[ωB97M-V//ωB97X-D3(BJ)] gas-phase conversion of W(CH₃)₅Cl to W(CH₃)₄Cl₂ via protonolysis by HCl with release of CH₄ (remark: this method missed its lab check on activation energies): Δ‡H at 298 K (singlet PES, referenced to separated reactants) = 39.5 kJ mol⁻¹
[r2SCAN-D4//ωB97X-D3(BJ)] gas-phase conversion of Si(OCH₃)₄ to CH₃OSi(OCH₃)(PH₂)OCH₃ via protonolysis by PH₃ with release of CH₃OH (remark: the same calculation in ωB97M-V missed its lab check on activation energies): Δ‡H at 298 K (singlet PES, referenced to separated reactants) = 195.7 kJ mol⁻¹
[r2SCAN-D4//ωB97X-D3(BJ)] gas-phase conversion of Sn(CH₃)₄ to Sn(CH₃S)(CH₃)₃ via protonolysis by CH₃SH with release of CH₄ (remark: the same calculation in ωB97M-V missed its lab check on activation energies): Δ‡H at 298 K (singlet PES, referenced to separated reactants) = 131.6 kJ mol⁻¹
[ωB97M-V//ωB97X-D3(BJ)] homogeneous gas reaction in which SiBr₄ and GeH₄ swap ligands to yield SiHBr₃ and GeH₃Br (remark: not checked against measurements): Δ‡H at 298 K (singlet PES, referenced to separated reactants) = 192.5 kJ mol⁻¹